Simulation summary

Compound	Space group	Case	Functional	Remark	Specific surface energy [J m-2]
tetragonal SrTe3 (100) surface	P-421m	7.8 Å thick film	DFT-HSE06	doubtful: it includes the strain energy of another functional's geometry	0.05
hexagonal CHf2Zn (10-10) surface	P63/mmc	8.4 Å thick film	DFT-HSE06	doubtful: it includes the strain energy of another functional's geometry	2.13
Hf4NiGe	I422	(100) surface, 9.7 Å film	DFT-PBEsol	-	2.33
Ni5CuAl4	P4/mmm	(110) surface, 8.1 Å film	DFT (LDA)	doubtful: it includes the strain energy of another functional's geometry	2.02
AgCuAl2Te4	I-42m	(100) surface, 6.1 Å film	PBEsol+D3(BJ)	doubtful: it includes the strain energy of another functional's geometry	1.10
tetragonal MoTi2 (001) surface	I4/mmm	14.1 Å thick film	TM	doubtful: it includes the strain energy of another functional's geometry	1.83
monoclinic AlO4W (010) surface	P21/c	9.0 Å thick film	DFT (LDA)	doubtful: it includes the strain energy of another functional's geometry	1.63
rhombohedral BaH4Ti (11-20) surface	R-3m	3.4 Å thick film	DFT-r2SCAN	-	0.24
CsYSnCl6	P312	(11-20) surface, 14.3 Å film	DFT (LDA)	doubtful: it includes the strain energy of another functional's geometry	0.22
rhombohedral CdMgTe5Zn3 (11-20) surface	R3m	4.4 Å thick film	PET-OMat-S+D3(BJ) (machine-learned potential)	-	0.37
tetragonal ordered FeGe0.5Si0.5 (110) surface	P4/mmm	9.9 Å thick film	DFT-r2SCAN	-	1.42
tetragonal LaSc5Zn4 (110) surface	P4/mmm	9.4 Å thick film	MACE-MPA-0 (machine-learned potential)	-	1.12
trigonal NZr2 (10-10) surface	P-3m1	8.5 Å thick film	PET-OMat-S (machine-learned potential)	-	1.87
Pd5Ge	C2/m	(110) surface, 8.9 Å film	DFT-PBEsol	-	1.57
rhombohedral Ag6Au8Pt (0001) surface	R-3	11.6 Å thick film	DFT-HSE06	doubtful: it includes the strain energy of another functional's geometry	0.89
monoclinic ordered Ga0.7Al0.3 (110) surface	C2/m	11.5 Å thick film	PET-OMAD-S (machine-learned potential)	-	0.61